DFT results

Calculations on ZrTaTe4 (P-3m1) with r2SCAN+rVV10 yield a resistivity times mean free path along worst axis of 183 ×10⁻¹⁶ Ω m².
With r2SCAN, we obtain for NbVFe (Amm2) a resistivity times mean free path along worst axis of 37.0 ×10⁻¹⁶ Ω m².
With r2SCAN, we obtain for Sc7NCl12 (R-3) a resistivity times mean free path along worst axis of 455 ×10⁻¹⁶ Ω m² and a spin polarisation of current of 86 %.
With r2SCAN, we obtain for InHf$_{3}$N$_{2}$ (P6$_{3}$/mmc) a resistivity times mean free path along worst axis of 25.0 ×10⁻¹⁶ Ω m².
With r2SCAN, we obtain for Ti$_{4}$Mo$_{2}$Ga$_{3}$C$_{3}$ (C2/c) a resistivity times mean free path along worst axis of 51.6 ×10⁻¹⁶ Ω m².
Calculations on EuMoF$_{6}$ (R-3) with r2SCAN+U yield a resistivity times mean free path along worst axis of 256 ×10⁻¹⁶ Ω m² and a spin polarisation of current of 100 %.
With r2SCAN, we obtain for Ca$_{3}$Pd$_{4}$P$_{4}$ (Immm) a resistivity times mean free path along worst axis of 23.1 ×10⁻¹⁶ Ω m².
With r2SCAN, we obtain for Au$_{2}$Zn$_{2}$Sb (I4/mmm) a resistivity times mean free path along worst axis of 19.1 ×10⁻¹⁶ Ω m².
With r2SCAN, we obtain for CaLaPt$_{2}$Zn$_{2}$ (P-3m1) a resistivity times mean free path along worst axis of 19.5 ×10⁻¹⁶ Ω m².
With r2SCAN, we obtain for Sr$_{2}$Pd$_{3}$GaAl$_{4}$ (P-4m2) a resistivity times mean free path along worst axis of 27.3 ×10⁻¹⁶ Ω m².
With r2SCAN, we obtain for Mg$_{4}$PdIn$_{3}$ (P4/mmm) a resistivity times mean free path along worst axis of 13.4 ×10⁻¹⁶ Ω m².
Calculations on Zr6VGa2 (P-62m) with r2SCAN yield a resistivity times mean free path along worst axis of 23.2 ×10⁻¹⁶ Ω m² and a spin polarisation of current of -6 %.
Calculations on SrCa$_{2}$LaCu (P4/mmm) with r2SCAN yield a resistivity times mean free path along worst axis of 24.9 ×10⁻¹⁶ Ω m².
With r2SCAN, we obtain for LaNiPdZn (R3m) a resistivity times mean free path along worst axis of 23.7 ×10⁻¹⁶ Ω m².
With r2SCAN, we obtain for BaPt$_{2}$Ga$_{4}$ (Immm) a resistivity times mean free path along worst axis of 23.7 ×10⁻¹⁶ Ω m².
With r2SCAN, we obtain for Hf$_{6}$CrSb$_{2}$ (P-62m) a resistivity times mean free path along worst axis of 60.8 ×10⁻¹⁶ Ω m² and a spin polarisation of current of 37 %.